DFT results

| formula | symmetry | case | functional | remark | result | measured |
|---|---|---|---|---|---|---|
| Sr2CeWS6 | P4/mmm | at 4 GPa | PBE | doubtful | density of states within about 0.2 eV of the Fermi energy 0.425 states/eV per atom; largest atomic spin magnetic moment 0.000 μ_B | - |
| hexagonal N2 Nb1 Zr1 | P6̄m2 | uniaxial strain ∥ [112̄0]: +3.6% | PET-OMat-S (machine-learned potential) | - | cell volume per atom 11.7 Å³/atom | - |
| tetragonal Ba1 O6 Sr1 Zr2 | P4/mmm | under 12 GPa | PBE | doubtful | hole effective mass (harmonic mean over directions) 1.129 m0 | - |
| orthorhombic In5 Ni6 Pd1 | Imm2 | +1% isotropic strain within the (001) plane | PBEsol | - | cell volume per atom 16.5 Å³/atom | - |
| gamma-Si₃N₄ | Fd3̄m | - | PBE | - | length of lattice vector a 7.788 angstrom; mass density 3.946 g/cc; mean nearest-neighbor separation 1.816 angstrom; shortest bond length from N to its first coordination sphere 1.786 angstrom; maximum distance from N to its first-shell neighbors 1.891 angstrom | a = 7.738 Å (spinel-type high-pressure modification), density = 3.93 g/cm³ (γ, structural data) |
| trigonal Al1 N6 Sc2 Y3 | P3m1 | - | PBE | doubtful: the gap is so narrow that the bands may be inverted | average electron effective mass 0.24 m0 | - |
| Zr2W3N5 | I4/mmm | - | AM05 | - | density of states within about 0.2 eV of the Fermi energy 0.544 states/eV per atom | - |
| cubic ordered GaSb₀.₂₅As₀.₇₅ | P4̄3m | - | GFN1-xTB (tight binding) | - | G_Hill 21.73 GPa; aggregate Young's modulus Y (VRH) 57.83 GPa; elastic stiffness c11 79.48 GPa; elastic stiffness c12 45.66 GPa; elastic stiffness c44 25.70 GPa; Poisson's ratio νH in the Hill approximation 0.331 | - |
| monoclinic Al1 Ga1 In2 N4 | Cm | - | PBEsol | doubtful | average ε∞ 7.022; isotropically averaged refractive index n(λ → ∞) 2.650 | - |
| Cr6PAs5 | R32 | - | PBEsol | - | density of states within about 0.4 eV of the Fermi energy 0.694 states/eV per atom; spin polarization near the Fermi level 21.95 %; largest atomic spin magnetic moment 2.042 μ_B | - |
| monoclinic Cu2 Pd1 Sn1 | P2₁/m | -0.5% isotropic strain within the (001) plane | TPSS | - | calculated band gap Eg 0.00 eV | - |
| cubic Co1 Fe2 O4 | Fd3̄m | - | PBEsol | - | cell volume per atom 9.1 Å³/atom | - |
| hexagonal Ba1 S6 Sr1 Ti2 | P6̄m2 | - | PBE | - | length of lattice vector a 6.708 angstrom; c lattice constant 5.816 angstrom; mass density 3.759 g/cc; mean nearest-neighbor separation 2.615 angstrom | - |
| CrTaNbC3 | Amm2 | spins ferromagnetic | r2SCAN | doubtful: it includes the strain energy of another functional's geometry | E_form -0.46 eV/atom | - |
| hexagonal Ag1 K5 Se3 | P6̄2m | -1.5% isotropic strain within the (0001) plane | r2SCAN | - | calculated Eg^dir 1.542 eV | - |
| hexagonal Co4 Ge1 P1 | P6̄m2 | - | PBE | - | cell volume per atom 10.9 Å³/atom | - |
| Ba2BiTaO6 | C2/m | +0.5% biaxial strain in the (001) plane | PET-OMAD-S (machine-learned potential) | - | cell volume per atom 15.6 Å³/atom | - |
| cubic Ba2 O6 Pb1 Zr1 | Fm3̄m | - | MACE-MPA-0 (machine-learned potential) | - | minimum optical phonon frequency ω_min at the Γ point (imaginary modes negative) -110.4 1/cm | - |
| orthorhombic Cu1 Zr1 | Cmcm | uniaxial strain ∥ [001]: +3% | PBE | - | density of states within about 0.2 eV of the Fermi energy 1.002 states/eV per atom; avg. Fermi velocity vF 2.273 10⁵ m/s | - |
| rhombohedral ordered Ga₀.₆Al₀.₄Sb | R3m | (0001) in-plane biaxial strain of +4.5%, no out-of-plane cell relaxation | BLYP | - | calculated band gap Eg 0.00 eV | Ga0.6Al0.4Sb (alloy, F-43m): band gap = 1.16 eV (300 K, cast ingot, p-type 8.6e17 to 2.8e18 cm-3, optical) |
| B3Sb2As | Imm2 | - | SCAN | doubtful: it includes the strain energy of another functional's geometry | E_form 0.25 eV/atom | - |
| trigonal S3 Se1 Sn1 Zr1 | P3m1 | ε = +1.5% along [11̄00], all other strain components zero | vdW-DF | - | hole effective mass (harmonic mean over directions) 0.320 m0 | - |
| hexagonal Al3 Nb2 Zr3 | P6₃/mcm | - | PET-OMAD-S (machine-learned potential) | without LO-TO splitting | highest phonon wavenumber at q = 0 (without LO–TO splitting) 324 1/cm | - |
| orthorhombic ordered Hf₀.₅Ti₀.₅B | Pmc2₁ | - | PBE | - | calculated band gap Eg 0.00 eV | - |
| Co7ZnO8 | Cm | - | PBE+U | - | magnetic moment 0.19 μ_B/atom | - |
| MgNiFe4O8 | R3m | - | PET-OMat-S (machine-learned potential) | - | cell volume per atom 11.0 Å³/atom | - |
| tetragonal Ba2 O9 Sr1 Ti3 | P4mm | -2.4% isotropic strain within the (001) plane | PBEsol | - | out-of-plane strain ε⊥ for the (001) orientation 3.999 % | - |
| Ga1 Te1 | - | nanosheet, in-plane uniaxial ε = +4%, ⊥ shortest lattice translation | PBEsol+D3 | - | electron affinity 3.60 eV | - |
| orthorhombic ordered W₀.₅Mo₀.₅ | Cmme | -0.8% isotropic strain within the (001) plane | SevenNet-0 (machine-learned potential) | - | cell volume per atom 16.1 Å³/atom | - |
| orthorhombic Ag3 Pd3 Sn2 | Pmm2 | +2.25% [010]/[100] shear strain | PBEsol | - | density of states within about 0.2 eV of the Fermi energy 0.418 states/eV per atom | - |
| trigonal S2 Se1 Zn3 | P3m1 | - | PET-MAD-S 1.6 (machine-learned potential) | - | cell volume per atom 20.6 Å³/atom | - |
| Ge1 Se8 Si1 Sn2 | - | nanosheet | PW91 | - | electron affinity 5.64 eV | - |